Simulation summary

We ran r2SCAN on a pair made of an Al atom occupying a Si lattice site and a Ge atom occupying a Si lattice site (AlSi–GeSi) in β-Si3N4 [P6_3/m] and found that its lowest energy found at a separation of 3.89 Å relative to the nearest-neighbor pair (charge state -1) is -0.09 eV.
We ran r2SCAN on C on O's site next to Ti on Hf's site in monoclinic HfO2 [P21/c] and found that its lowest energy found at a separation of 4.6 Å relative to the nearest-neighbor pair (charge state -2) is 0.65 eV and its lowest energy found at a separation of 4.92 Å relative to the nearest-neighbor pair (charge state -2) is 0.62 eV.
We ran r2SCAN on a pair made of a Cl atom occupying an O lattice site and a Ga atom occupying a Zn lattice site (ClO–GaZn) in wurtzite ZnO and found that its lowest energy found at a separation of 3.23 Å relative to the nearest-neighbor pair (charge state +2) is -0.42 eV, its lowest energy found at a separation of 3.79 Å relative to the nearest-neighbor pair (charge state +2) is -0.52 eV and its lowest energy found at a separation of 4.57 Å relative to the nearest-neighbor pair (charge state +2) is -0.57 eV.
When a pair made of a Ge atom occupying a Zr lattice site and a Ti atom occupying a Zr lattice site (GeZr–TiZr) in monoclinic ZrO2 is calculated with r2SCAN, the lowest energy found at a separation of 4.56 Å relative to the nearest-neighbor pair (charge state 0) is 0.16 eV.
When a pair made of a Ga atom occupying a Mg lattice site and a Ti atom occupying a Mg lattice site (GaMg–TiMg) in rock salt MgO is calculated with r2SCAN, the lowest energy found at a separation of 4.21 Å relative to the nearest-neighbor pair (charge state +3) is -0.17 eV.
When N on O's site next to Y on Zr's site in ZrSiO4 [I41/amd] is calculated with r2SCAN, the lowest energy found at a separation of 4.06 Å relative to the nearest-neighbor pair (charge state -2) is -0.44 eV, the lowest energy found at a separation of 4.25 Å relative to the nearest-neighbor pair (charge state -2) is -0.40 eV, the lowest energy found at a separation of 4.37 Å relative to the nearest-neighbor pair (charge state -2) is -0.46 eV, the lowest energy found at a separation of 4.55 Å relative to the nearest-neighbor pair (charge state -2) is -0.32 eV and the lowest energy found at a separation of 4.91 Å relative to the nearest-neighbor pair (charge state -2) is -0.41 eV.
We ran r2SCAN on a pair made of a Zn atom occupying an Al lattice site and the Al vacancy (ZnAl–VAl) in w-AlN (remark: Zn_Al–v_Al(-4) may not be converged; Zn_Al–v_Al can rearrange into a lower defect) and found that its lowest energy found at a separation of 4.37 Å relative to the nearest-neighbor pair (charge state -4) is -0.44 eV.
We ran r2SCAN on a pair made of a Be atom occupying a B lattice site and the B vacancy (BeB–VB) in cubic BN (remark: Be_B–v_B(-4) may not be converged; Be_B–v_B can rearrange into a lower defect) and found that its lowest energy found at a separation of 3.61 Å relative to the nearest-neighbor pair (charge state -4) is -0.73 eV.